Simulation summary

gaseous InCl2, name: indium dichloride
functional: ωB97X-D3(BJ)
indium–chlorine distance (centre to ligand): 2.337 Å
chlorine–indium–chlorine angle: 118 deg

4H-SiC [P6₃mc, no. 186], Sn-on-C substitution, polytype 4H, site C_h, defect charge q = 0, directional avg.
functional: HSE06 (partly with r²SCAN force constants) + T-matrix and Boltzmann transport
remark: the same calculation in r2SCAN missed its lab check; rough, as it's largely extrapolated to long waves; from a small supercell, whose images affect the defect strongly
phonon thermal conductivity at 300 K and a defect density of 1 × 10²¹ cm⁻³: 47.9 W m-1 K-1

Mn single atom on suspended monolayer h-BN with a single V_N defect
functional: rev-vdW-DF2 on r²SCAN+rVV10 geometries
remark: not checked against measurements; the top is a crossing of two electronic states; assumes that the spin changes freely
top-to-bottom penetration barrier (E_b) from the as-landed adsorbed state: 2.79 eV
crossing barrier from the lower face to the upper face, with the landed adatom as initial state: 2.79 eV

Ge–H bond oxidation in GeH(GeH₃)₂-H (germanium cluster model) by aqueous H₂O₂, no further explicit waters, etchant at 1 mol/L, one-step oxidation
functional: PBE0-D3(BJ)/SMD//B3LYP-D4
remark: this method missed its lab check; the change with temperature is unreliable; a closed shell was kept, though an open one is lower; B3LYP-D4 and ωB97M-V disagree, so the saddle may be misplaced; ωB97M-V's barriers for Ge and SiGe are far above those from measured etch rates
log10 of the per-bond transition state theory rate in s⁻¹ at 80 °C in 1 M etchant: -6.4

Si–Si bond scission by HF₂⁻ in water for the silicon model cluster Si(SiH₃)₂(OH)–SiH₃, with 6 extra explicit water molecules and 1 M etchant, via an associative route
functional: PBE0-D3(BJ)/SMD//B3LYP-D4
remark: this method missed its lab check
free energy of activation ΔG_act (25 °C, max. rise from reactants or any prior minimum): 87.8 kJ/mol
log10 of the per-bond transition state theory rate in s⁻¹ at 25 °C in 1 M etchant: -2.6

di-sec-butylamine adsorbed on hydroxylated α-Al2O3(0001), with 15.3 bridging OH per nm², adsorbed without dissociation, 0.73/nm²
functional: HSE06-D3//r²SCAN+rVV10
remark: not checked against measurements
adsorption energy, negative when adsorption is favourable: -0.98 eV

Hf-substituted perovskite SrTiO₃ (6 Hf on Ti sites per 8 formula units), one stress-free quasi-random supercell, space group: P21, pseudocubic axes: a ≤ b ≤ c, single domain, temperature: 0 K, strain: fixed
functional: DFT-LDA
remark: not checked against measurements; the cell is polar, so this may be a frozen ferroelectric's response; omits the quantum motion that keeps real SrTiO3 non-polar
dielectric constant along a between fields of ±1 MV/cm: 43.5
P_ind along a at 1 MV/cm: 3.76 μC cm⁻²
energy-storage density W at E = 1 MV/cm (E ∥ a): 1.87 J/cm³

the gas-phase dissociation SiF3(OSiH3)⁻ → SiF2(OSiH3)⁻ + F
functional: ωB97M-V//ωB97X-D3(BJ)
remark: not checked against measurements; the ion is at best metastable
dissociation energy (T = 0 K): 4.13 eV

gas-phase reaction [AlH2(vinyl)]2 → 2 AlH2(vinyl)
functional: a collision-limit estimate on ωB97M(2)//PBE0-D3(BJ)
remark: not checked against measurements
log10 k_∞ (s⁻¹), upper bound, 200 °C: 4.7
log10 k_∞ (s⁻¹), upper bound, 300 °C: 7.3
log10 k_∞ (s⁻¹), upper bound, 400 °C: 9.1

CF₂O adsorbed on the Mo (110) facet
functional: rev-vdW-DF2
remark: this method missed its lab check; some starts fell apart, so it may be short-lived
surface binding energy of the adsorbate, E_b (negative if bound): -1.42 eV
formation energy relative to H₂O(g), CH₄(g), HF(g) and H₂(g): 1.34 eV

AlN(0001) with a full mixed monolayer on the first-layer Al atoms (75% OH, 25% H₂O), band of the O-H stretch of hydrogen-bonded OH2 bonded to Al (the 4th highest in wavenumber of 6 such; one mode per cell), 1.0 nm² per periodic cell
functional: DFT (PBEsol)
remark: the slab has an unscreened polarization field
mean length of the bonds involved in the stretch: 1.053 Å

baddeleyite-type HfO₂, Ta interstitial defect, net spin moment: 0 μB for charge +5, 1 μB for charge +4
functional: HSE06 hybrid DFT
remark: the same atoms are lower as another defect; an unsure charge correction; from an extrapolated curve; such barriers missed their lab check, and real ones can be far lower
classical activation energy for electron capture at charge +5, from the CC diagram: 1.84 eV

α-quartz SiO2 [P3221], As on Si's site next to interstitial H, charge -1, spin 1/2, about C1 symmetry, nucleus: O with 1 Si at 1.58 Å and 1 As at 1.98 Å, 1.98 Å from the atom with the most spin
functional: HSE06 hybrid DFT
remark: this charge is never the stable one
N_p↑ − N_p↓ in the atom's PAW sphere: 0.030 electrons

amorphous Si3N4 with 4.3 NH2 and 4.3 NH per nm², reaction N-H* + Ru(EtCp)2 → N-Ru(EtCp)* + EtCpH (Ru(EtCp)2 = bis(ethylcyclopentadienyl)ruthenium) at a full inhibitor layer of acetic acid (bound by AcOH + NH2* → C2H3O2* + NH3; 4.3 per nm²), less one molecule per cell,, 1.16 nm² cell
functional: ωB97M-V//r²SCAN+rVV10
remark: not checked against measurements; its edge-sharing tetrahedra may be unusually reactive; one patch of a glass that a learned potential made; the separated products may be too high; the slab has a lower form
ΔE_rxn (separated reactants → separated products): 2.79 eV

c-BP, Sb-on-B substitution, neutral, defect concentration 1 × 10²⁰ cm⁻³
functional: HSE06 (partly with r²SCAN force constants) + T-matrix and Boltzmann transport
remark: the same calculation in r2SCAN missed its lab check; rough, as its electronic state depends on the k-points
κ_lat(200 K): 176 W m-1 K-1
κ_lat(400 K): 113 W m-1 K-1
κ_lat(600 K): 89.1 W m-1 K-1

(111) surface of fcc copper covered by an ordered hydrogen overlayer of one atom per primitive surface cell, 1×1 surface unit cell
functional: PBEsol + Boltzmann transport
remark: the same calculation in r2SCAN missed its lab check; the layer's order was imposed; the layer has no moiré or disorder to scatter from
non-specularity 1 − p of electron scattering (0 if specular): 0.199
slope of film resistivity versus inverse thickness per surface, thick-film limit: 2.30 μΩ cm nm

amorphous form of InGaZnO₄, H atom (neighbours Zn at 1.67 Å (which has 3 O), Zn at 1.73 Å (3 O); nearest O at 2.47 and 2.55 Å) at interstitial H (charge -1; as H on metal; nearest metals Zn at 1.7 Å, Zn at 1.7 Å, Zn at 2.6 Å, Zn at 2.8 Å and Zn at 3.3 Å)
functional: HSE06 on r²SCAN geometries
remark: such values missed their lab check, which had only other elements; a learned potential made the glass; usually not the lowest form at this charge; includes a lasting rearrangement of the glass
C_Q(²H): 0.073 MHz
η_Q: 0.17

Ga-doped Si (Fd-3m, 3.12 at.% substitutional Ga, 1.5×10²¹ cm⁻³), periodic dopants in the neutral charge state, lattice vectors of the r2SCAN-relaxed undoped host, spin-orbit effects omitted
functional: r2SCAN meta-GGA
remark: not checked against measurements
Fermi-surface band velocity as a fraction of the undoped band's, corrected for folding by the dopant superlattice: 1.01
retained spectral weight (unfolded band, Fermi surface): 80 %
fraction of the band's weight on gallium at the Fermi surface: 11 %
projected weight of the undoped band on the atom to be replaced, at the Fermi surface: 3.1 %

gas-phase dissociative ionization e⁻ + Ta(NtBu)(NEt2)3 → Ta(NtBu)(NEt2)2⁺ (rearranged) + NEt2 + 2 e⁻
functional: PBE0-D3(BJ)//ωB97X-D3(BJ)
remark: not checked against measurements
thermochemical reaction threshold ΔE(0 K): 9.36 eV

cubic rocksalt (B1) Al₀.₆₇Sc₀.₃₃N with 4.17% yttrium substitution on the cation sublattice, fully relaxed Al₃₀Sc₁₆Y₂N₄₈ supercell, one special quasi-random structure
functional: r²SCAN+rVV10
average volume per cation: 19.29 Å³

an isolated pair of neutral Ga and Mo atoms, lowest electronic state found, classical scattering by the repulsive part of the potential, Ga striking Mo at rest, by laboratory energy
functional: scalar-relativistic r²SCAN
remark: not checked against measurements
nuclear stopping cross section per target atom at a projectile energy of 173 eV: 359 eV Å²
nuclear stopping cross section per target atom at a projectile energy of 518 eV: 666 eV Å²
nuclear stopping cross section per target atom at a projectile energy of 1727 eV: 1210 eV Å²
nuclear stopping cross section per target atom at a projectile energy of 5180 eV: 1960 eV Å²

TaN(101̄1) surface reaction CH₃I* → CH₃* + I* (ε phase, N-terminated slab)
functional: r²SCAN+rVV10//rev-vdW-DF2
remark: the same calculation in rev-vdW-DF2 missed its lab check
E_a from the adsorbed reactant: 0.48 eV
apparent activation barrier, referenced to the gas-phase reactant: -1.16 eV

dissociation of MoO(HCl)NCl* into MoONCl* and HCl* on Mo/N-terminated β-Mo₂N(001)
functional: r²SCAN+rVV10//rev-vdW-DF2
remark: the same calculation in rev-vdW-DF2 missed its lab check; a bond is so stretched that an adsorbate may be little more than its pieces
E_a from the adsorbed reactant: 0.41 eV

Cu native-oxide surrogate, Cu₂O(100) with 5.6 bridging OH per square nanometer, trimethylaluminium adsorbed, cell footprint 1.43 nm², gas pressure set to 10 Pa
functional: transition-state theory on r²SCAN+rVV10
remark: not checked against measurements
log10(θ) at adsorption-desorption equilibrium for the intact molecule, 250 °C, reactions ignored: -0.7